Calculations on the aqueous cleavage of the Zn-O bond of Zn(OH)(H2O)2-OSn(OH)3 (a cluster model of an oxide of In, Ga, Zn or Sn, such as IGZO or ITO) by OH⁻ (3 further explicit waters, etchant at 1 mol/L, hydrolysis) with LC-ωPBE-D3(BJ)/SMD//B3LYP-D4 (remark: this method missed its lab check; includes the metal's uptake of water; the metal may hold too few waters; forms with a further bridge, which can be much lower, were left out) yield a Gibbs energy of the transition state relative to the separated reactants (Zn-O forms and Zn-O breaks, 25 °C) of -78.1 kJ/mol and a relative free energy of the product complex (PC) at 25 °C, with the sum of the isolated reactants set to zero of -104.6 kJ mol⁻¹.

With LC-ωPBE-D3(BJ)/SMD//B3LYP-D4, we obtain for the aqueous oxidation of the Ge-Ge bond of Ge(GeH3)(SiH3)(OH)-GeH3 (a cluster model of SiGe) by peracetic acid (3 further explicit waters, etchant at 1 mol/L, one-step oxidation) (remark: this method missed its lab check) a transition-state Gibbs free energy relative to separated reactants, formation of 2 Ge-O bonds with Ge-Ge and O-O cleavage and H transfer at 25 °C of 140.3 kJ mol⁻¹.

Calculations on the aqueous oxidation of the Si-H bond of Si-H at a corner of a ten-atom cage cut from silicon and capped with H, as on a (111) face (a cluster model of silicon) by H2SO5 (3 extra explicit H2O, preassociated etchant at 1 mol/L, concerted oxidation) with ωB97M-V/C-PCM//B3LYP-D4 (remark: this method missed its lab check; probably too high, as this functional overestimates saddles with a long O-O bond) yield a transition-state Gibbs free energy relative to separated reactants, Si-O and H-O formation, Si-H and O-O cleavage and H transfer at 25 °C of 145.1 kJ mol⁻¹.

Calculations on the aqueous cleavage of the Ta-O bond of TaO(OH)2-OTaO(OH)2 (a cluster model of Ta2O5) by water (1 further explicit water, in pure water, hydrolysis) with PBE0-D3(BJ)/SMD//B3LYP-D4 (remark: this method missed its lab check; in ωB97M-V/SMD it lies below a neighboring minimum, so is no barrier from that side; includes the metal's uptake of water; the metal may hold too few waters; forms with a further bridge, which can be much lower, were left out) yield a transition-state Gibbs energy with respect to the separated reactants (Ta–O scission, 25 °C) of 15.0 kJ mol⁻¹.

With ωB97M-V/C-PCM//B3LYP-D4, we obtain for the aqueous cleavage of the Sn-O bond of Sn(CH3)2(OH)-OSn(OH)2CH3 (a cluster model of a tin-oxo resist) by acid hydrolysis with H3O⁺ (3 extra explicit H2O, [etchant] = 1 M, hydrolysis pathway) (remark: this method missed its lab check; no saddle was found, so a constrained structure stands in for it; includes the metal's uptake of water; the metal may hold too few waters; forms with a further bridge, which can be much lower, were left out) a transition-state Gibbs energy with respect to the separated reactants (Sn–O scission, 25 °C) of -1.5 kJ mol⁻¹.

With ωB97M-V/SMD//B3LYP-D4, we obtain for GeH3-H Ge-H oxidation by H2O2 with HF, aqueous (3 extra explicit H2O, preassociated etchant at 1 mol/L, concerted oxidation) (remark: this method missed its lab check; probably too high, as this functional overestimates saddles with a long O-O bond) a Gibbs free energy of the transition state (Ge–O and H–O formation, Ge–H and O–O cleavage) relative to the separated reactants at 25 °C of 154.2 kJ mol⁻¹.

Calculations on the aqueous oxidation of the Si-H bond of Si-H at a corner of a ten-atom cage cut from silicon and capped with H, as on a (111) face (a cluster model of silicon) by H2O2 with HCl (3 extra explicit H2O, preassociated etchant at 1 mol/L, concerted oxidation) with ωB97M-V/C-PCM//B3LYP-D4 (remark: this method missed its lab check; probably too high, as this functional overestimates saddles with a long O-O bond) yield a ΔG‡ vs separated reactants (Si–O and H–O formation, Si–H and O–O cleavage, transfer of 2 H, 25 °C) of 139.1 kJ mol⁻¹.